Calculated properties

Ru2ZrIn (space group Fm-3m) was studied in DFT (r2SCAN), where its modulus of rigidity equals 79.6 GPa, its elastic modulus equals 210 GPa, its Poisson's coefficient ν equals 0.32, its theoretical density equals 10.1 g/cm3, its K equals 190 GPa and its elastic anisotropy index Aᵁ equals 0.09.

Cu3 La3 Ni2 (space group Cmcm, No. 63) was studied in DFT (r2SCAN), where its Fermi-level density of states equals 0.67 per eV per atom.